an isolated pair of neutral N and Ar atoms, lowest electronic state found, spin-unrestricted; scalar-relativistic r2SCAN; ⟨S**2⟩ at r = 0.1 Å: 0.75; ⟨S**2⟩ at r = 0.125 Å: 0.75; ⟨S**2⟩ at r = 0.15 Å: 0.75; ⟨S**2⟩ at r = 0.2 Å: 0.75; ⟨S**2⟩ at r = 0.25 Å: 0.75; ⟨S**2⟩ at r = 0.3 Å: 0.75